With PET-OMat-S (machine-learned potential), we obtain for tetragonal zirconium oxysulfide (ZrOS) in P4/nmm (in the UOS lattice) an elastic constant C11 of 142.7 GPa, an elastic constant C12 of 71.80 GPa, an elastic constant C13 of 67.15 GPa, an elastic constant C33 of -6.79 GPa and an elastic constant C44 of 33.45 GPa.
With PET-MAD-S 1.6 (machine-learned potential), we obtain for hexagonal Zr₂Sn in P6₃/mmc a bulk modulus of 106 GPa.
With MACE-MPA-0 (machine-learned potential), we obtain for orthorhombic ordered Cs₂PbCl₂I₀.₅Br₁.₅ in Amm2 an average volume per atom of 43.9 Å³/atom.
With r²SCAN+rVV10+SOC, we obtain for Ir2Sn2SeS in Pc (-1.2% biaxial strain in the (010) plane) a calculated VBM–CBM gap of 0.59 eV.